Simulation summary

alpha-PbO2-type O2Sn, substitutional Lu impurity at the Sn site, 25% Lu doping | DFT-PBEsol | net spin magnetic moment per cell: 1 Bohr magnetons | max. atomic spin moment ms: 0.177 Bohr magnetons
Cu2Cr3TaS8 (space group P2/m), Al substituting for Cr (site 2 of 2), 1 in 6 | HISS (remark: not the ground state) | net spin magnetic moment per cell: 15 Bohr magnetons | max. atomic spin moment ms: 2.930 Bohr magnetons
SrIn2O4 (space group Fd-3m), N substituting for O, 1 in 16 | DFT-r2SCAN | net spin magnetic moment per cell: 1 Bohr magnetons | max. atomic spin moment ms: 0.747 Bohr magnetons
GaN8ScY6 (space group R-3m, #166), substitutional C impurity at the N site (site 2 of 4), 1 in every 24 substituted | DFT-PBEsol (remark: doubtful: the moment doesn't fit the electron count, so bands are partly filled on this k-mesh) | net spin magnetic moment per cell: 0.760 Bohr magnetons | max. atomic spin moment ms: 0.351 Bohr magnetons
O2Ti-II (space group Pbcn, #60), substitutional Cu impurity at the Ti site, 25% Cu doping | DFT (LDA) | net spin magnetic moment per cell: 0.913 Bohr magnetons | max. atomic spin moment ms: 0.365 Bohr magnetons
1T-S2V (space group P-3m1, #164), substitutional Sb impurity at the S site, 1 in every 18 substituted | rVV10 (remark: doubtful) | net spin magnetic moment per cell: 4.112 Bohr magnetons
Br6Ga2Pb (space group R3, #146), neutral Pb on the Ga site (site 1 of 2), 36 atoms per supercell | r2SCAN+D3(BJ) | net spin magnetic moment per cell: 1 Bohr magnetons | max. atomic spin moment ms: 0.341 Bohr magnetons
palmierite-type Ba3Nb2O8, substitutional Sc impurity at the Nb site, 1 in every 4 substituted | DFT-r2SCAN | net spin magnetic moment per cell: 2 Bohr magnetons | max. atomic spin moment ms: 0.547 Bohr magnetons
LiHg2TlS4 (space group I-42m), Au substituting for Hg, 1 in 8 | DFT (LDA) (remark: doubtful) | net spin magnetic moment per cell: 0.014 Bohr magnetons | max. atomic spin moment ms: 0.004 Bohr magnetons
Mg3Cd3S2Se4 (space group P3m1), Cl substituting for S (next to 4 Mg), 1 in 8 | DFT-PBEsol (remark: doubtful: the moment doesn't fit the electron count, so bands are partly filled on this k-mesh) | net spin magnetic moment per cell: 0.596 Bohr magnetons | max. atomic spin moment ms: 0.018 Bohr magnetons
MgSTe3Zn3 (space group Amm2, #38), neutral Mg vacancy, 32 atoms per supercell | DFT-r2SCAN (remark: doubtful: the moment doesn't fit the electron count, so bands are partly filled on this k-mesh) | net spin magnetic moment per cell: 1.891 Bohr magnetons | max. atomic spin moment ms: 0.249 Bohr magnetons
Ba2LaRuO6 (space group R-3), Ta substituting for Ba, 1 in 6 | DFT-PBEsol (remark: doubtful: the cell isn't fully relaxed) | net spin magnetic moment per cell: 5.997 Bohr magnetons | max. atomic spin moment ms: 1.674 Bohr magnetons
In2N3Sc (space group P3m1, #156), neutral In vacancy (site 2 of 2), 24 atoms per supercell | DFT (LDA) | net spin magnetic moment per cell: 2.943 Bohr magnetons | max. atomic spin moment ms: 0.708 Bohr magnetons
sillimanite (Al2O5Si) (space group Pnma, #62), substitutional C impurity at the O site (next to 1 Al and 1 Si), 1 in every 20 substituted | PBEsol+SOC | net spin magnetic moment per cell: 2 Bohr magnetons | max. atomic spin moment ms: 0.788 Bohr magnetons | magnitude of the largest atomic orbital magnetic moment: 0.000 Bohr magnetons
Cu3Ge4MnSr2 (space group C222, #21), substitutional Y impurity at the Sr site, 1 in every 6 substituted | DFT-PBEsol (remark: doubtful) | net spin magnetic moment per cell: 9.469 Bohr magnetons
MoS2Se6W3 (space group Cm, #8), substitutional Nb impurity at the W site (next to 6 Se), 1 in every 6 substituted | HSE06+D3(BJ) (remark: doubtful) | net spin magnetic moment per cell: 0.251 Bohr magnetons | max. atomic spin moment ms: 0.094 Bohr magnetons